Relaxed structures from a DFT study of these cases:
- an As vacancy with added 2 H near the interface of Al2O3 on cation-terminated In0.5Ga0.5As(001)
- an As vacancy near the interface of Al2O3 on cation-terminated In0.5Ga0.5As(001)

They can include metastable forms and reference structures, such as a clean host or a free molecule. Learned potentials proposed many of the starting structures, and made any amorphous part.

A periodic cell (Al58As47Ga28H4In28O98, charge +3), relaxed in r2SCAN:
263
Lattice="11.849 0 0 0 11.7451 0 0.4268 0.5867 31.418" pbc="T T T"
In 6.514 5.663 0.011
In 0.487 0.102 0.076
Ga 9.086 3.155 0.11
O 7.898 10.601 0.155
Ga 2.679 3.324 0.253
In 11.425 6.623 0.285
In 6.143 0.056 0.486
Ga 2.917 9.146 0.839
Ga 8.991 9.282 0.881
As 4.4 4.744 1.512
As 7.664 1.813 1.662
As 10.268 4.715 1.663
As 7.545 7.469 1.749
As 1.705 1.665 1.828
As 1.56 7.456 1.827
As 10.576 10.782 1.896
As 4.424 10.608 1.998
In 0.062 3.212 3.109
In 5.939 3.266 3.069
Ga 9.042 0.369 3.221
Ga 3.118 6.073 3.182
Ga 8.894 6.068 3.241
In 6.008 8.955 3.28
In 0.106 9.106 3.316
Ga 3.025 0.334 3.39
As 1.708 4.62 4.625
As 7.661 10.528 4.61
As 4.487 1.783 4.709
As 10.333 1.833 4.714
As 7.54 4.616 4.69
As 4.351 7.575 4.728
As 10.314 7.563 4.67
As 1.71 10.533 4.793
In 6.066 0.227 6.11
In 11.907 0.293 6.144
Ga 3.058 3.198 6.132
In 0.113 6.111 6.095
Ga 8.976 9.063 6.115
Ga 8.942 3.217 6.171
In 5.996 6.121 6.153
Ga 3.048 9.06 6.214
As 1.697 1.733 7.612
As 7.62 1.704 7.635
As 4.405 4.648 7.625
As 10.345 4.672 7.609
As 1.672 7.573 7.636
As 7.601 7.611 7.606
As 4.454 10.53 7.62
As 10.327 10.53 7.605
Ga 3.072 0.253 9.035
Ga 8.98 6.145 9.039
Ga 8.986 0.24 9.08
In 6.005 3.174 9.065
In 11.924 3.179 9.066
Ga 3.047 6.103 9.062
In 6.004 9.045 9.099
In 11.903 9.047 9.062
As 1.682 4.652 10.547
As 7.614 4.671 10.517
As 1.689 10.529 10.495
As 4.423 1.696 10.553
As 10.361 1.702 10.576
As 4.412 7.526 10.565
As 10.338 7.561 10.562
As 7.615 10.515 10.552
Ga 3.044 3.175 11.948
Ga 2.998 9.008 11.915
In 6.072 0.281 12.009
Ga 8.974 3.216 11.96
In 6.036 6.09 12.045
In 11.952 6.098 12.021
Ga 8.962 9.033 11.982
In 11.988 11.968 12.015
As 4.394 10.462 13.322
As 10.345 10.489 13.431
As 1.72 1.782 13.53
As 7.66 1.793 13.489
As 4.455 4.512 13.499
As 10.332 4.661 13.527
As 7.665 7.533 13.518
As 1.559 7.693 13.509
Ga 9.135 0.349 14.834
In 6.049 9.124 14.787
Ga 3.066 11.885 14.766
In 11.589 2.841 14.868
In 3.104 6.173 14.973
In 11.616 8.891 15.047
In 6.058 3.169 15.051
Ga 9.056 6.138 15.08
As 1.56 10.525 16.141
As 7.716 10.614 16.121
As 4.71 1.215 16.28
As 7.745 4.511 16.539
As 4.684 7.678 16.514
As 10.525 1.349 16.695
As 10.436 7.32 16.776
Ga 8.881 9.046 17.528
Ga 2.953 9.062 17.453
Ga 2.391 5.953 17.7
In 6.601 6.428 17.816
H 0.973 2.169 17.855
Ga 9.024 2.808 17.971
In 6.599 11.935 18.032
Ga 3.545 1.938 18.138
O 1.72 7.693 18.107
O 7.415 8.218 18.431
O 1.606 2.121 18.598
In 0.886 11.172 18.553
O 2.903 10.19 18.949
O 7.935 1.553 18.964
O 4.42 3.283 19.006
H 9.788 3.743 18.98
O 8.699 10.291 19.116
H 11.636 4.593 19.22
O 11.526 9.467 19.291
O 3.364 5.917 19.414
Al 0.858 8.214 19.526
O 5.782 10.49 19.625
O 3.927 0.88 19.657
O 0.621 4.627 19.726
Al 4.671 4.785 19.794
O 6.079 5.852 19.793
Al 7.212 9.386 19.751
Al 10.161 10.711 20.134
Al 4.042 10.903 20.095
Al 1.115 2.894 20.174
O 11.717 11.711 20.235
O 11.725 7.128 20.57
Al 4.391 2.292 20.747
Al 7.991 1.499 20.785
O 11.411 2.539 20.84
O 2.196 8.282 20.757
O 6.258 2.238 20.949
Al 3.102 6.815 20.923
O 2.572 2.986 21.099
O 9.556 0.505 21.164
O 7.158 8.291 21.188
Al 0.38 5.597 21.262
O 9.661 9.476 21.315
O 4.707 4.064 21.42
Al 6.209 6.749 21.356
O 8.547 3.13 21.538
Al 10.938 8.333 21.626
O 3.209 10.616 21.718
Al 11.4 0.905 21.79
O 2.073 5.66 21.837
O 4.535 6.946 21.878
Al 10.261 3.336 22.003
Al 6.763 3.708 21.985
O 7.333 11.961 21.967
O 4.304 1.146 22.222
O 10.9 4.987 22.229
Al 2.177 9.249 22.3
O 1.27 0.98 22.437
O 6.903 5.479 22.379
Al 3.039 4.146 22.454
Al 8.434 8.595 22.494
O 0.368 9.154 22.494
O 9.833 7.414 22.595
Al 5.979 1.083 22.707
Al 8.953 11.584 22.885
Al 2.847 12.024 22.902
O 10.837 11.482 23.117
O 11.013 2.329 23.248
O 6.485 2.719 23.417
O 2.856 8.116 23.52
O 1.601 3.81 23.606
Al 10.22 6.068 23.633
O 8.565 9.995 23.622
O 4.135 4.803 23.712
O 7.597 7.73 23.831
Al 1.125 2.096 23.862
Al 3.799 6.606 23.881
Al 11.87 10.316 23.855
O 8.819 1.257 23.988
O 1.883 10.427 23.978
Al 7.167 6.054 24.096
O 8.881 5.168 24.249
O 6.184 0.474 24.433
O 2.817 1.311 24.396
O 11.776 6.39 24.422
Al 7.306 1.819 24.686
O 5.333 6.899 24.664
Al 1.19 5.151 24.77
Al 10.321 1.722 24.946
Al 2.447 9.026 25.009
Al 8.199 8.966 25.087
Al 5.027 4.55 25.242
O 2.624 6.026 25.24
O 11.054 9.583 25.216
O 12.108 1.496 25.259
O 6.76 4.793 25.264
O 6.403 9.577 25.38
O 9.524 7.542 25.493
Al 8.523 4.17 25.742
Al 11.446 7.814 25.711
O 10.255 3.409 25.783
Al 3.703 1.43 25.942
Al 5.44 8.202 25.894
Al 6.099 11.225 25.914
O 4.649 2.972 25.977
O 7.832 2.564 26.128
O 1.29 8.371 26.135
O 3.763 8.792 26.12
O 9.754 0.527 26.28
O 1.069 4.323 26.324
O 4.579 11.774 26.576
O 8.638 9.703 26.669
Al 10.309 10.538 26.712
Al 0.749 1.079 26.878
O 4.537 5.344 26.853
O 11.182 6.604 27.044
Al 9.412 6.676 27.048
O 6.633 7.465 27.024
O 12.109 11.196 27.044
Al 11.432 3.698 27.116
Al 2.645 5.126 27.063
O 2.406 1.499 27.164
O 6.967 12.079 27.227
O 8.742 5.076 27.265
Al 8.477 1.302 27.416
Al 2.63 8.138 27.536
Al 4.881 3.663 27.757
O 11.545 2.097 27.877
O 1.938 6.505 27.959
Al 7.662 8.851 28.026
Al 5.641 6.338 28.078
O 3.135 3.831 28.227
O 10.845 9.469 28.198
O 4.215 7.585 28.293
O 6.286 4.627 28.444
O 8.895 7.495 28.448
O 6.067 9.706 28.373
Al 5.434 12.11 28.4
O 4.934 2.095 28.483
Al 12.136 6.241 28.463
O 8.819 2.694 28.56
O 1.992 9.548 28.633
Al 0.389 10.432 28.611
Al 8.03 4.244 28.74
O 11.781 4.528 28.696
Al 3.101 1.966 28.806
O 9.26 12.071 28.837
O 3.73 11.918 29.181
Al 10.586 1.429 29.26
Al 5.205 8.569 29.383
Al 10.011 8.5 29.466
O 8.449 9.524 29.504
O 6.195 7.12 29.698
O 11.451 7.219 29.681
O 11.781 11.787 29.707
Al 3.035 10.472 29.754
Al 8.108 11.176 29.821
O 1.716 2.149 29.925
O 6.537 12.011 29.852
Al 0.644 3.561 30.052
O 8.323 4.777 30.444
O 4.184 9.358 30.546
O 10.899 2.703 30.579
H 4.123 3.242 30.686
O 1.512 4.676 31.079
O 10.46 8.83 31.184
O 2.129 10.745 31.23

A periodic cell (Al58As47Ga28H4In28O98, charge +3), relaxed in r2SCAN:
263
Lattice="11.849 0 0 0 11.7451 0 0.4268 0.5867 31.418" pbc="T T T"
In 6.521 5.64 0.009
In 0.477 0.111 0.054
Ga 9.093 3.145 0.105
Ga 2.669 3.322 0.246
O 7.897 10.604 0.151
In 11.44 6.596 0.275
In 6.14 0.051 0.48
Ga 2.906 9.148 0.836
Ga 8.988 9.274 0.863
As 4.394 4.736 1.52
As 7.66 1.806 1.664
As 10.263 4.707 1.666
As 7.541 7.461 1.744
As 1.696 1.659 1.823
As 1.555 7.452 1.831
As 10.568 10.777 1.889
As 4.42 10.602 1.999
In 0.053 3.2 3.107
In 5.93 3.253 3.07
Ga 9.032 0.356 3.218
Ga 3.11 6.066 3.186
Ga 8.886 6.06 3.237
In 5.998 8.941 3.275
In 0.09 9.099 3.308
Ga 3.013 0.324 3.384
As 1.694 4.609 4.633
As 7.647 10.514 4.615
As 4.473 1.771 4.713
As 10.322 1.822 4.718
As 7.53 4.607 4.693
As 4.343 7.567 4.736
As 10.302 7.555 4.672
As 1.696 10.521 4.793
In 6.047 0.21 6.111
In 11.893 0.279 6.144
Ga 3.044 3.182 6.136
In 0.095 6.1 6.097
Ga 8.959 9.047 6.117
Ga 8.928 3.204 6.171
In 5.982 6.106 6.155
Ga 3.031 9.048 6.216
As 1.683 1.712 7.624
As 7.602 1.69 7.636
As 4.389 4.633 7.632
As 10.321 4.665 7.618
As 1.658 7.556 7.644
As 7.583 7.595 7.618
As 4.434 10.516 7.632
As 10.311 10.515 7.609
Ga 3.052 0.23 9.055
Ga 8.963 0.22 9.076
In 5.987 3.154 9.069
In 11.914 3.175 9.059
Ga 3.03 6.082 9.071
Ga 8.95 6.126 9.057
In 5.975 9.021 9.106
In 11.884 9.03 9.063
As 7.569 4.659 10.546
As 1.676 10.485 10.522
As 4.404 1.685 10.57
As 10.339 1.698 10.559
As 1.666 4.634 10.563
As 4.391 7.499 10.585
As 10.321 7.543 10.571
As 7.586 10.498 10.556
Ga 8.948 3.192 11.949
In 11.968 0.223 11.983
In 6.043 0.256 12.02
Ga 3.049 3.179 11.973
In 11.947 6.098 12.034
Ga 2.976 8.953 11.961
Ga 8.924 9.002 11.974
In 5.976 6.058 12.1
As 4.373 10.426 13.337
As 10.31 10.5 13.383
As 1.729 1.735 13.521
As 7.629 1.79 13.489
As 10.31 4.646 13.513
As 7.645 7.506 13.535
As 4.36 4.528 13.594
As 1.577 7.6 13.594
In 11.636 2.861 14.806
In 5.97 9.031 14.812
Ga 3.047 11.84 14.791
Ga 9.041 12.02 14.796
In 11.599 8.909 14.951
In 6.022 3.162 15.053
Ga 9.037 6.101 15.079
In 2.925 6.006 15.267
As 7.647 10.56 16.112
As 1.534 10.492 16.186
As 4.741 1.161 16.267
As 4.609 7.592 16.541
As 10.39 1.464 16.61
As 7.699 4.531 16.552
As 10.425 7.372 16.725
H 0.709 7.597 17.534
Ga 3.048 9.138 17.469
Ga 8.869 9.066 17.54
H 1.252 2.676 17.783
In 6.583 6.464 17.859
Ga 8.948 2.884 18.04
Ga 3.647 1.91 18.145
Ga 2.041 5.522 18.147
In 0.398 11.86 18.088
In 6.623 11.886 18.074
O 1.48 7.643 18.161
O 1.639 2.158 18.51
O 7.45 8.226 18.481
O 7.931 1.548 18.954
O 4.409 3.324 18.998
H 9.75 3.746 19.041
O 3.048 10.058 18.983
O 8.717 10.324 19.086
O 3.406 5.974 19.46
O 0.933 4.696 19.601
O 3.973 0.872 19.659
Al 0.885 8.341 19.704
O 11.307 9.321 19.733
O 5.85 10.517 19.663
Al 4.694 4.806 19.824
O 6.106 5.863 19.822
Al 7.267 9.401 19.818
O 11.681 11.765 20.038
Al 1.206 3.014 20.122
Al 4.07 10.881 20.114
Al 10.137 10.744 20.163
O 11.816 7.107 20.606
Al 8.017 1.514 20.787
Al 4.418 2.288 20.772
O 11.508 2.591 20.776
O 2.276 8.305 20.793
O 6.287 2.234 20.934
Al 3.139 6.824 21.002
O 9.598 0.578 21.131
O 2.632 2.955 21.12
Al 0.464 5.552 21.129
O 7.154 8.3 21.231
O 4.761 4.06 21.432
Al 6.24 6.755 21.394
Al 10.876 8.442 21.43
O 9.495 9.64 21.425
O 8.576 3.147 21.51
Al 11.442 0.93 21.709
O 3.235 10.614 21.739
Al 10.309 3.34 21.929
O 2.123 5.656 21.887
O 4.578 6.939 21.938
O 7.376 11.944 21.94
Al 6.783 3.71 21.979
O 10.96 4.98 22.128
O 4.352 1.13 22.221
Al 2.167 9.267 22.339
O 1.293 0.959 22.392
O 6.948 5.474 22.386
O 0.341 9.157 22.438
Al 3.059 4.138 22.48
O 9.832 7.458 22.485
Al 8.427 8.632 22.557
Al 6.026 1.059 22.701
Al 8.996 11.537 22.854
Al 2.874 12.032 22.877
O 10.871 11.479 23.036
O 11.046 2.328 23.186
O 6.532 2.7 23.401
Al 10.28 6.071 23.465
O 2.856 8.106 23.531
O 1.611 3.797 23.609
O 4.162 4.792 23.726
O 8.556 10.019 23.718
Al 1.123 2.085 23.818
Al 11.853 10.288 23.81
Al 3.809 6.597 23.889
O 7.6 7.737 23.862
O 8.858 1.237 23.951
O 1.863 10.397 23.971
Al 7.255 6.045 24.089
O 8.961 5.213 24.219
O 6.226 0.46 24.423
O 2.829 1.31 24.368
O 11.758 6.396 24.396
Al 7.356 1.801 24.667
Al 1.178 5.157 24.749
O 5.327 6.872 24.71
Al 10.34 1.713 24.91
Al 2.429 9.009 25.017
Al 8.191 8.972 25.145
O 12.117 1.473 25.219
Al 5.076 4.588 25.246
O 6.822 4.793 25.249
O 2.623 6.013 25.239
O 11.053 9.592 25.202
O 6.388 9.569 25.416
O 9.496 7.599 25.556
O 10.285 3.4 25.746
Al 8.578 4.174 25.709
Al 11.419 7.81 25.693
Al 3.715 1.451 25.916
Al 5.429 8.189 25.919
Al 6.107 11.23 25.909
O 4.674 2.992 25.968
O 7.874 2.563 26.105
O 1.271 8.358 26.142
O 3.747 8.79 26.131
O 9.766 0.528 26.262
O 1.068 4.33 26.31
O 4.587 11.795 26.561
O 8.625 9.735 26.717
Al 10.313 10.539 26.705
Al 0.753 1.077 26.848
O 4.556 5.351 26.863
Al 2.649 5.128 27.036
O 11.181 6.592 27.031
O 12.111 11.198 27.043
O 2.41 1.506 27.136
Al 11.44 3.702 27.097
Al 9.412 6.677 27.063
O 6.638 7.47 27.054
O 6.966 12.093 27.225
O 8.773 5.059 27.253
Al 8.491 1.294 27.393
Al 2.624 8.137 27.54
Al 4.887 3.667 27.747
O 11.556 2.099 27.856
O 1.947 6.498 27.957
Al 5.646 6.335 28.091
Al 7.668 8.849 28.054
O 3.136 3.832 28.208
O 10.85 9.464 28.202
O 4.217 7.591 28.299
O 6.306 4.619 28.44
Al 12.141 6.238 28.444
O 6.082 9.709 28.417
Al 5.437 12.123 28.392
O 4.932 2.104 28.485
O 8.897 7.479 28.476
O 8.859 2.682 28.551
O 1.988 9.55 28.637
Al 12.236 10.438 28.608
Al 8.051 4.231 28.722
O 11.782 4.526 28.686
Al 3.098 1.97 28.781
O 9.26 12.059 28.821
Al 10.568 1.447 29.231
O 3.729 11.919 29.166
Al 5.203 8.565 29.398
Al 10.025 8.493 29.471
O 8.463 9.515 29.534
O 6.18 7.106 29.721
O 11.466 7.211 29.676
Al 3.035 10.476 29.749
O 11.772 11.799 29.7
Al 8.107 11.172 29.811
O 6.541 12.024 29.849
O 1.726 2.157 29.919
Al 0.646 3.563 30.037
O 8.33 4.759 30.437
O 10.903 2.703 30.573
O 4.175 9.359 30.554
H 4.126 3.261 30.684
O 1.5 4.677 31.082
O 10.473 8.811 31.195
O 2.129 10.755 31.228

A periodic cell (Al58As47Ga28H4In28O98, charge +3), relaxed in r2SCAN:
263
Lattice="11.849 0 0 0 11.7451 0 0.4268 0.5867 31.418" pbc="T T T"
In 6.519 5.641 0.013
In 0.495 0.104 0.066
Ga 9.093 3.144 0.112
O 7.905 10.59 0.17
Ga 2.675 3.324 0.262
In 11.449 6.576 0.28
In 6.146 0.034 0.504
Ga 2.909 9.127 0.829
Ga 8.993 9.257 0.881
As 4.401 4.726 1.532
As 7.667 1.796 1.671
As 10.265 4.695 1.677
As 1.704 1.651 1.834
As 1.561 7.436 1.835
As 7.541 7.447 1.758
As 10.579 10.762 1.897
As 4.417 10.579 2.005
In 0.05 3.181 3.122
In 5.933 3.236 3.082
Ga 9.037 0.338 3.226
Ga 3.109 6.051 3.198
Ga 8.885 6.042 3.251
In 5.995 8.923 3.29
In 0.095 9.079 3.319
Ga 3.014 0.304 3.396
As 1.694 4.591 4.644
As 7.65 10.495 4.624
As 4.476 1.75 4.723
As 10.322 1.799 4.731
As 7.532 4.585 4.707
As 10.307 7.533 4.684
As 4.341 7.545 4.751
As 1.698 10.499 4.807
In 6.046 0.185 6.126
Ga 3.042 3.16 6.148
In 0.092 6.073 6.12
Ga 8.959 9.022 6.129
In 11.89 0.253 6.159
Ga 8.925 3.177 6.188
In 5.976 6.078 6.17
Ga 3.031 9.023 6.234
As 1.677 1.692 7.632
As 10.317 4.632 7.638
As 7.581 7.566 7.625
As 4.434 10.489 7.647
As 10.31 10.487 7.624
As 7.603 1.659 7.656
As 4.389 4.603 7.651
As 1.659 7.528 7.664
Ga 3.044 0.209 9.06
Ga 8.962 0.184 9.1
In 5.984 3.121 9.091
In 11.906 3.139 9.085
Ga 3.026 6.049 9.095
Ga 8.937 6.091 9.071
In 5.98 8.99 9.119
In 11.883 9.003 9.084
As 1.671 10.475 10.529
As 4.395 1.649 10.583
As 10.341 1.65 10.591
As 1.655 4.6 10.585
As 7.565 4.621 10.573
As 4.399 7.471 10.6
As 10.304 7.513 10.576
As 7.586 10.46 10.582
Ga 2.987 8.952 11.95
Ga 3.032 3.13 11.993
Ga 8.95 3.148 11.975
In 11.928 6.079 12.039
Ga 8.925 8.962 12.005
In 11.962 11.921 12.037
In 6.024 11.955 12.034
In 5.96 6.011 12.13
As 4.379 10.387 13.378
As 10.31 10.43 13.439
As 7.613 1.735 13.505
As 10.331 4.585 13.529
As 1.577 7.614 13.537
As 1.737 1.682 13.563
As 4.305 4.505 13.61
As 7.65 7.448 13.569
In 5.939 8.938 14.847
Ga 9.021 11.958 14.821
In 11.673 2.833 14.877
Ga 3.041 11.774 14.854
In 5.976 3.11 15.019
In 11.692 8.9 15.015
Ga 9.027 5.997 15.083
In 2.755 5.961 15.241
As 7.656 10.459 16.133
As 1.517 10.503 16.288
As 4.715 1.15 16.352
As 4.516 7.507 16.538
As 10.331 1.436 16.6
As 7.631 4.489 16.569
As 10.471 7.264 16.723
Ga 0.862 5.894 17.575
Ga 2.941 9.027 17.559
Ga 8.932 9.025 17.603
In 6.568 6.505 17.824
H 5.143 3.569 17.877
Ga 8.922 2.861 18.025
In 6.61 11.856 18.053
In 0.439 12.075 18.098
Ga 3.442 1.845 18.178
O 1.638 7.607 18.233
O 1.654 2.08 18.513
O 7.489 8.206 18.516
O 4.447 3.632 18.552
H 2.972 6.544 18.824
O 3.187 10.141 18.939
O 7.884 1.545 18.959
H 9.721 3.727 19.027
O 8.753 10.313 19.085
O 0.822 4.771 19.458
O 3.485 6.173 19.569
Al 0.872 8.317 19.642
O 4.126 0.985 19.698
O 11.3 9.316 19.732
O 5.913 10.546 19.705
Al 4.698 4.903 19.786
O 6.142 5.884 19.818
Al 7.306 9.407 19.838
Al 1.183 3.062 19.922
O 11.71 11.756 20.049
Al 4.138 10.934 20.123
Al 10.174 10.754 20.152
O 11.799 7.122 20.587
O 11.546 2.605 20.743
Al 8.021 1.51 20.777
O 2.244 8.39 20.793
Al 4.407 2.276 20.938
O 6.294 2.341 20.973
O 2.584 2.971 21.02
Al 0.434 5.547 21.032
O 9.604 0.587 21.115
Al 3.099 6.942 21.144
O 7.168 8.304 21.248
O 4.614 4.089 21.306
Al 6.26 6.757 21.399
Al 10.889 8.463 21.42
O 9.499 9.668 21.431
O 8.641 3.136 21.514
Al 11.498 0.937 21.671
O 3.275 10.66 21.744
O 2.077 5.672 21.839
Al 10.378 3.335 21.907
Al 6.968 3.698 22.035
O 4.601 6.931 21.978
O 7.376 11.979 21.951
O 10.964 4.993 22.097
O 4.373 1.157 22.331
Al 2.151 9.332 22.32
O 1.325 0.964 22.412
Al 3 4.171 22.413
O 6.954 5.462 22.393
O 9.845 7.474 22.48
O 0.334 9.176 22.456
Al 8.446 8.647 22.564
Al 6.058 1.063 22.777
Al 9.029 11.549 22.838
Al 2.875 12.018 22.938
O 10.896 11.504 23.023
O 11.085 2.343 23.185
O 6.592 2.704 23.441
Al 10.292 6.072 23.44
O 2.854 8.093 23.467
O 1.618 3.808 23.592
O 4.165 4.773 23.678
O 8.571 10.039 23.721
Al 1.125 2.098 23.818
Al 11.851 10.306 23.814
Al 3.847 6.589 23.884
O 7.619 7.75 23.866
O 8.89 1.242 23.956
O 1.888 10.404 23.956
Al 7.246 6.067 24.108
O 8.965 5.231 24.215
O 2.824 1.299 24.416
O 11.76 6.399 24.391
O 6.265 0.46 24.47
Al 7.406 1.788 24.713
Al 1.191 5.17 24.733
O 5.362 6.872 24.699
Al 10.362 1.728 24.915
Al 2.439 8.98 24.975
Al 8.209 8.988 25.149
O 12.131 1.489 25.231
Al 5.08 4.547 25.213
O 6.827 4.785 25.242
O 2.645 6.026 25.21
O 11.06 9.61 25.208
O 6.404 9.571 25.425
O 9.507 7.617 25.566
O 10.305 3.419 25.743
Al 8.594 4.19 25.709
Al 11.422 7.816 25.683
Al 3.722 1.437 25.948
Al 5.449 8.187 25.922
O 4.688 2.972 25.966
Al 6.131 11.222 25.954
O 7.903 2.579 26.134
O 1.281 8.359 26.113
O 3.759 8.781 26.086
O 9.779 0.544 26.276
O 1.092 4.343 26.298
O 4.606 11.788 26.592
O 8.638 9.753 26.723
Al 10.327 10.552 26.714
O 4.571 5.341 26.834
Al 0.767 1.087 26.859
Al 2.669 5.133 27.029
O 11.196 6.601 27.03
O 6.668 7.464 27.044
O 12.122 11.208 27.044
Al 11.464 3.716 27.095
Al 9.427 6.687 27.068
O 2.423 1.506 27.167
O 8.785 5.071 27.254
O 6.987 12.109 27.252
Al 8.515 1.307 27.421
Al 2.639 8.148 27.513
Al 4.902 3.67 27.738
O 11.569 2.113 27.86
O 1.966 6.511 27.938
Al 5.667 6.331 28.072
Al 7.691 8.857 28.058
O 3.154 3.844 28.207
O 10.867 9.475 28.21
O 4.243 7.6 28.254
O 6.32 4.622 28.428
Al 12.164 6.252 28.44
O 6.099 9.704 28.407
Al 5.453 12.139 28.418
O 4.947 2.116 28.494
O 8.916 7.487 28.484
O 8.88 2.696 28.57
O 2.013 9.561 28.614
Al 0.407 10.447 28.607
Al 8.065 4.241 28.726
O 11.81 4.538 28.684
Al 3.114 1.986 28.805
O 9.28 12.073 28.844
Al 10.593 1.46 29.243
O 3.749 11.932 29.195
Al 5.214 8.56 29.383
Al 10.043 8.499 29.48
O 8.481 9.525 29.536
O 6.179 7.096 29.713
O 11.495 7.223 29.676
Al 3.052 10.478 29.745
O 11.797 11.809 29.7
Al 8.128 11.18 29.83
O 1.736 2.171 29.931
O 6.557 12.023 29.868
Al 0.657 3.577 30.048
O 8.334 4.765 30.442
O 4.182 9.346 30.541
O 10.916 2.716 30.581
H 4.122 3.258 30.689
O 1.51 4.69 31.094
O 10.474 8.793 31.209
O 2.132 10.738 31.22
